DFT results

When N_O near the a-HfO2/a-InGa3Zn2O8 interface (0.1 Å into the amorphous InGa3Zn2O8 from interface 1, at a site bonded to 2 Hf + 1 In) is calculated with DFT-HSE06 (remark: one site in one model; one charge is only metastable; the glass itself may hold the carrier; includes a wider rearrangement of the stack; not converged with the cell's size; this method missed its lab check; includes rebonding), the vertical level above valence band of amorphous InGa3Zn2O8 (charge +3 to +2) is 3.92 eV, the relaxation energy after the vertical transition (charge +3 to +2) is 1.00 eV, the vertical level above valence band of amorphous InGa3Zn2O8 (charge +2 to +3) is 1.44 eV, the relaxation energy after the vertical transition (charge +2 to +3) is 1.49 eV and the mass-weighted displacement ΔQ between the charge states (+3/+2) is 4.9 amu^½ Å.